Simulation summary

[LAK with a full core hole on r2SCAN geometries] amorphous InGaZnO4 of low density (4.75 g/cm³), O atom (neighbours Ga at 1.92 Å (which has 4 O), In at 2.19 Å (5 O), In at 2.23 Å (5 O), Zn at 2.23 Å (4 O); 3.85 Å from the defect) at an O vacancy (charge 0; the missing O was bonded to 2 Ga and 1 Zn; nearest metals Ga at 2.1 Å, Ga at 2.4 Å, Zn at 2.6 Å, In at 3.6 Å and In at 3.6 Å), 1 eV broadening, energy scale calibrated to ZnO's measured peak (remark: not checked against measurements; a learned potential made the glass): peak cross-section of the O K-edge absorption (1st of 4 peaks) = 1.08 Mb, peak cross-section of the O K-edge absorption (2nd of 4 peaks) = 0.75 Mb, peak cross-section of the O K-edge absorption (3rd of 4 peaks) = 0.68 Mb, peak cross-section of the O K-edge absorption (4th of 4 peaks) = 0.40 Mb
[r2SCAN molecular dynamics] bare buckled-dimer Si(100)-p(2×2) + Cl (6.8 nm⁻²), recoil ejection of SiCl from the surface, entire SiCl fragment knocked perpendicularly away from the surface, initially held by 3 Si–Si bonds with its Si atom 1.94 Å lower than the highest atom, lateral cell area 1.18 nm², 0 K (remark: not checked against measurements): outward kinetic energy left to the SiCl once it has escaped (estimated after a recoil of 9.526 eV) = 0.23 eV
[r2SCAN] amorphous indium gallium zinc oxide with an atomic ratio of In:Ga:Zn = 4:1:1, Zn atom (bonded to 5 O; to 4 O without the defect; 3.60 Å from the defect) at interstitial H (charge -1; as H on metal; nearest metals In at 1.7 Å, In at 2.1 Å, In at 3.1 Å, Ga at 3.2 Å and Ga at 3.4 Å) (remark: not checked against measurements; a learned potential made the glass; usually not the lowest form at this charge; without the cell's charged background, about 0.2 eV higher per unit of positive charge; with the core hole its sign may differ): initial-state Zn 1s binding-energy shift (relative to its element's mean in the defect-free film) = 0.01 eV, initial-state Zn 1s binding-energy shift (relative to the same atom without the defect) = -0.15 eV
[r2SCAN with HSE06 band edges] tetraboron carbide (B₄C) in Cm, monoclinic, silicon interstitial defect (Siᵢ) (remark: a lower state may be missing): highest stable charge = 4 e
[optB88-vdW//rev-vdW-DF2] TiF₃/TiSi₂(021) adsorption system (C49 phase, Si outermost layer, axes ordered a < c < b) (remark: the same calculation in rev-vdW-DF2 missed its lab check; the surface itself rearranges): adsorption energy (negative if bound) = -2.41 eV, formation energy (against Ti(s), HF(g) and H2(g)) = -5.87 eV
[ωB97X-D3(BJ)] gaseous PH(OH)⁻, singlet, anion of: hydrido(hydroxo)phosphorus: Hirshfeld charge on the P atom = -0.62 e, Hirshfeld charge on the lone H on the central P = -0.11 e, Hirshfeld charge on the hydroxo ligand = -0.27 e
[B3LYP-D4/C-PCM] first transition state in the aqueous cleavage of the Si-Si bond of SiH2(SiH3)-SiH3 (a cluster model of silicon) by NH2O⁻, 3 further explicit waters, etchant at 1 mol/L, associative path; at this point: Si-O forms: Si-Si distance (bond to the leaving group) = 2.341 Å, magnitude of the imaginary frequency = 44 cm-1, Si-O distance (forming bond) = 2.406 Å, angle between the forming bond and the bond to the leaving group = 79 degrees
[one-shot HSE06 on r2SCAN+rVV10 orbitals and geometries] unsupported (010) nanosheet comprising 6 cationic layers of antipolar Pbca-HfO₂, 10.0 × 5.2 × 5.0 Å cell setting, +1.5% equibiaxial strain, adsorbate-free (remark: not checked against measurements): surface energy (mean of both faces, relative to the equally strained crystal) = 1.6 J/m2, energy relative to the bulk monoclinic (P21/c) phase without strain = 492.4 meV per cation, energy of the equally strained crystal that it was cut from relative to the bulk monoclinic (P21/c) phase without strain = 73.2 meV per cation